## a-InGaZnO<sub>4</sub> (cooling rate 270 K/ps), Zn atom (bonded to 4 O at 1.93 to 2.09 Å), defect-free, quenched sample 4
r²SCAN with semicore states results
remark: such values missed their lab check; a learned potential made the glass; the sign means little, as η is near 1
⁶⁷Zn C_Q: -19.9 MHz